Computed values

Crystal & Symmetry & Functional & Bulk modulus [GPa] \\
\hline
LiPSe2 & C2/m & PET-OMat-S (machine-learned potential) & 18 \\
PtCoSi & F-43m & PET-OMat-S (machine-learned potential) & 193 \\
ZnHg2STe2 & P3m1 & DFT-PBEsol & 49 \\
PbSi3C4 & P3m1 & DFT-PBE & 169 \\